DFT results

Task: estimate the LAK ΔSCF on r2SCAN geometries result for an O atom (neighbours Ga at 1.78 Å (which has 4 O), In at 2.12 Å (5 O), In at 2.12 Å (6 O); 2.34 Å from the defect) at interstitial H (charge -1; as H on metal; nearest metals Ga at 1.6 Å, In at 2.3 Å, Zn at 2.7 Å, In at 2.8 Å and In at 3.3 Å) in a-In–Ga–Zn–O with cation ratio In:Ga:Zn = 3:2:1 (remark: not checked against measurements; a learned potential made the glass; usually not the lowest form at this charge; without the cell's charged background, about 0.2 eV higher per unit of positive charge).
Answer: core-electron binding energy shift ΔCEBE of O 1s from the O mean in the defect-free film 0.08 eV

Q: What does transition-state theory on HSE06-D3(BJ)//r2SCAN+rVV10 give for the reaction SbH3(g) → SbH2* + H* (dissociative adsorption; SbH2 goes to the Ge adatom and H to the Ge rest atom) at an adatom and the nearest rest atom (bare Ge and bare Ge) on bare Ge(111)-(2×2) surface with adatoms (1.66 nm² surface cell) (remark: r2SCAN+rVV10 missed its lab check on barriers; a barrierless path may exist; a lower path may exist)?
A: The log₁₀ of the rate of crossing the barrier from the gas, per free site, in s⁻¹, at p = 1 Torr and T = 300 °C is 3.3, the log₁₀ of the rate of crossing the barrier from the gas, per free site, in s⁻¹, at p = 1 Torr and T = 400 °C is 3.1, the log₁₀ of the rate of crossing the barrier from the gas, per free site, in s⁻¹, at p = 1 Torr and T = 500 °C is 3.0, the log10 of the rate coefficient in s⁻¹ for crossing the barrier out of the adsorbed state at 300 °C is 8.5, the log10 of the rate coefficient in s⁻¹ for crossing the barrier out of the adsorbed state at 400 °C is 8.9 and the log10 of the rate coefficient in s⁻¹ for crossing the barrier out of the adsorbed state at 500 °C is 9.2.

Task: estimate the LC-ωPBE-D3(BJ)/SMD//B3LYP-D4 result for cleavage of the Si–C bond in Si(OH)3-CH3, a molecular model of low-k organosilicate glass, by aqueous HF (6 additional explicit waters, etchant concentration 1 mol/L, associative mechanism, alternative to the lowest-energy path located) (remark: this method missed its lab check).
Answer: Gibbs free energy of activation ΔG‡ at 25 °C for the greatest climb from the reactants or any previously reached minimum 173.9 kJ/mol

Q: What does r2SCAN+rVV10 give for wurtzite ZnO alloyed with Cd at 8.33% of the cation sites ((0001) film, 0% biaxial strain, one Zn44Cd4O48 SQS, lowest-barrier unconstrained switching path found, 48 f.u.)?
A: The volume per cation at the transition state is 24.39 Å3, the ratio of lattice constants c/a at the transition state is 1.631 and the calculated band-gap energy (at the transition state) is 1.04 eV.